## CsK(BH4)2 (R-3m)
DFT (r2SCAN) results
zz component of the Cs electric-field-gradient tensor in its principal axis system: -2.09 ×10²¹ V/m²
asymmetry parameter of the electric field gradient at Cs: 0.00
modulus of the cesium nuclear quadrupole coupling e²Qq/h: 0.174 MHz
highest-frequency Cs NQR line: 0.037 MHz
zz component of the K electric-field-gradient tensor in its principal axis system: 0.028 ×10²¹ V/m²
asymmetry parameter of the electric field gradient at K: 0.00